DFT results

chalcopyrite copper aluminum disulfide (I-42d), titanium dopant on a copper site ($\mathrm{Ti_{Cu}}$), 1 of 8 replaced | LDA (remark: doubtful: the moment doesn't fit the electron count, so bands are partly filled on this k-mesh) | cell spin magnetic moment: 2.852 Bohr magnetons | largest local magnetic moment (spin contribution): 2.259 Bohr magnetons